Ag2 Ge1 Hg1 S2 Se2 in C2 | r2SCAN+rVV10 | V/N 24.0 Å³ per atom